DFT results

Calculations on the reaction Ir(CH2CHCHCH2)(Cp)* + O* → Ir(CH2CHCCH2)(Cp)* + OH* on Ir(211) with optB88-vdW//rev-vdW-DF2 (remark: the same calculation in rev-vdW-DF2 missed its lab check; the barrier may be far too high, as the path may not begin at the reactant's lowest pose) yield a barrier height from the separately adsorbed reactants of 1.78 eV.

Calculations on *Rh(CH2CHCH2)3 + *O → *Rh(CH2CHCH2)2 + *CH2CH(CH2)O on Rh(100) with rev-vdW-DF2 (remark: this method missed its lab check; a bond is so stretched that an adsorbate may be little more than its pieces; the barrier may be far too high, as the path may not begin at the reactant's lowest pose; the path may not begin at the reactant's pose; DFT didn't follow the whole path) yield a barrier height from the separately adsorbed reactants of 1.12 eV.